GGA-PBE predicts that Au1 Cu1 Gd1 Mg1 (No. 216) has a volume per atom of 20.3 Å3/atom. r2SCAN+U fit to orders gives cubic CoO (No. 225) a magnon bandwidth from energy mapping of 68 meV, a Curie-Weiss temperature from energy mapping of -198 K, a magnon velocity vm by energy-mapping analysis of 19.7 km/s and a mean-field T_N from exchange constants fitted to magnetic orderings of 351 K. In experiments on it, the Curie-Weiss temperature is -330 K (MgO type). PBE force theorem, Monte Carlo gives Co6 Rh1 (No. 148) (transition: Curie) a Curie temperature from the magnetic force theorem of 1233 K. GGA-PBE gives La2 Ni1 Zn5 (No. 38) a ΔEf of -0.34 eV atom⁻¹.